Simulation summary

r2SCAN predicts that a small electron polaron in tetragonal AgCuAl2S4 in I-42m (remark: no self-trapped carrier was found) has an EST of 0.00 eV.
r2SCAN predicts that a self-trapped electron in HgZnS2 in P-4m2 (remark: no self-trapped carrier was found) has an EST of 0.00 eV.
r2SCAN predicts that a small electron polaron in hexagonal CuAuGa2O4 in P-6m2 (remark: no self-trapped carrier was found) has an EST of 0.00 eV.
r²SCAN+rVV10 gives a hole trapped by its own lattice distortion in ottemannite Sn2S3 (remark: no self-trapped carrier was found) an EST of 0.00 eV.
r2SCAN gives a self-trapped electron in K2ZrSi3O9 in P63/m an EST of 0.80 eV, a level depth from the CBM (E_CBM − E) of 2.19 eV, a lattice distortion energy of 1.39 eV and a hopping energy barrier E_hop of 0.31 eV.
r2SCAN gives a small electron polaron in tetragonal Zr2Pt2GaSb in I-42d (remark: no self-trapped carrier was found) an EST of 0.00 eV.
r²SCAN+rVV10 gives a hole trapped by its own lattice distortion in monoclinic Sr2Si2Se5 in P21/c an EST of 0.20 eV, an Et − Ev of 0.86 eV and a lattice distortion energy of 0.66 eV.
r²SCAN+rVV10 gives a self-trapped electron in AgInTe2 in I-42d (remark: no self-trapped carrier was found) an EST of 0.00 eV.
r2SCAN predicts that a small electron polaron in beta-BaZrF6 has an EST of 1.44 eV, a level depth from the CBM (E_CBM − E) of 2.98 eV, a lattice distortion energy of 1.54 eV and a hopping energy barrier E_hop of 0.42 eV.
r2SCAN gives a small electron polaron in alpha-AgI3O8 an EST of 1.18 eV, a level depth from the CBM (E_CBM − E) of 2.59 eV, a lattice distortion energy of 1.41 eV and a hopping energy barrier E_hop of 0.72 eV.
r2SCAN predicts that a hole trapped by its own lattice distortion in orthorhombic HoCuS2 in Pnma (remark: no self-trapped carrier was found) has an EST of 0.00 eV.
r2SCAN predicts that a self-trapped hole in CaHfS3 in Pnma (remark: no self-trapped carrier was found) has an EST of 0.00 eV.
r²SCAN+rVV10 predicts that a small electron polaron in tetragonal CaAl2Te4 in P4/nbm (remark: no self-trapped carrier was found) has an EST of 0.00 eV.
r²SCAN+rVV10 predicts that a hole trapped by its own lattice distortion in monoclinic Sn3O4 in P21/c (remark: no self-trapped carrier was found) has an EST of 0.00 eV.
r²SCAN+rVV10 gives a hole trapped by its own lattice distortion in orthorhombic K2AuP in Cmcm (remark: no self-trapped carrier was found) an EST of 0.00 eV.
r²SCAN+rVV10 predicts that a hole trapped by its own lattice distortion in tetragonal Ag2BeSnSe4 in I-4 (remark: no self-trapped carrier was found) has an EST of 0.00 eV.
r2SCAN predicts that a hole trapped by its own lattice distortion in trigonal AlSnSbO6 in P-31c has an EST of 0.66 eV, an Et − Ev of 1.69 eV, a lattice distortion energy of 1.03 eV and a hopping energy barrier E_hop of 0.04 eV.
r2SCAN predicts that a self-trapped electron in CuScHfS4 in Imma (remark: no self-trapped carrier was found) has an EST of 0.00 eV.
r2SCAN predicts that a hole trapped by its own lattice distortion in orthorhombic MoO3 in Pna21 has an EST of 0.35 eV, an Et − Ev of 1.15 eV, a lattice distortion energy of 0.80 eV and a hopping energy barrier E_hop of 0.05 eV.
r²SCAN+rVV10 gives a small electron polaron in orthorhombic Ba2BiInS5 in Cmc21 (remark: no self-trapped carrier was found) an EST of 0.00 eV.
r²SCAN+rVV10 gives a self-trapped electron in ThNI in P4/nmm (remark: no self-trapped carrier was found) an EST of 0.00 eV.
r²SCAN+rVV10 gives a hole trapped by its own lattice distortion in monoclinic RbBSe3 in P21/c (remark: no self-trapped carrier was found) an EST of 0.00 eV.
r2SCAN predicts that a small electron polaron in hexagonal SrHfSi3O9 in P-6c2 has an EST of 0.17 eV, a level depth from the CBM (E_CBM − E) of 1.56 eV, a lattice distortion energy of 1.39 eV and a hopping energy barrier E_hop of 0.17 eV.
r2SCAN predicts that a small electron polaron in orthorhombic MgSnN2 (remark: no self-trapped carrier was found) has an EST of 0.00 eV.
r2SCAN gives a hole trapped by its own lattice distortion in monoclinic MgSiAsP in Cc (remark: no self-trapped carrier was found) an EST of 0.00 eV.
r2SCAN gives a small electron polaron in orthorhombic Bi2SiO5 in Cmc21 (remark: no self-trapped carrier was found) an EST of 0.00 eV.
r2SCAN gives a self-trapped hole in HfW2O8 in P213 an EST of 1.05 eV, an Et − Ev of 2.71 eV and a lattice distortion energy of 1.66 eV.
r2SCAN predicts that a hole trapped by its own lattice distortion in trigonal Sc2In4O9 in P-3c1 has an EST of 0.29 eV, an Et − Ev of 1.21 eV, a lattice distortion energy of 0.92 eV and a hopping energy barrier E_hop of 0.13 eV.
r2SCAN predicts that a self-trapped electron in SrTiO3 in R-3c (remark: By its imaginary polar vibration the perfect crystal would distort at 0 K, and these numbers are for the undistorted form; no self-trapped carrier was found) has an EST of 0.00 eV.
r²SCAN+rVV10 predicts that a hole trapped by its own lattice distortion in tetragonal AgMg2AlTe4 in I-42m (remark: no self-trapped carrier was found) has an EST of 0.00 eV.
r²SCAN+rVV10 gives a self-trapped hole in CdMoTeO6 in P-421m an EST of 0.54 eV, an Et − Ev of 1.52 eV, a lattice distortion energy of 0.98 eV and a hopping energy barrier E_hop of 0.54 eV.
r²SCAN+rVV10 gives a small electron polaron in orthorhombic GeO in Pca21 (remark: no self-trapped carrier was found) an EST of 0.00 eV.